DFT results

1. clean Ir(111) surface, surface Ir atom (bonded to 9 Ir, and to O of the adsorbate; 0.1 Å above the adsorbate-free surface's top heavy atom; one of 3 alike) beside intact adsorbed Ti(OiPr)4, θ = 0.63 nm⁻²: PBEsol ΔSCF on r2SCAN+rVV10 geometries (remark: its lab check passed, but had no case like this) Ir 4f7/2 core-level binding energy relative to E_F (calibrated against one experimental peak) 60.64 eV, Ir 4f7/2 binding energy shift relative to the substrate peak -0.17 eV